First-principles data

With GGA-PBE, we obtain for PbCaFeNbO6 (space group F-43m) a volume of 12.8 Å³ per atom.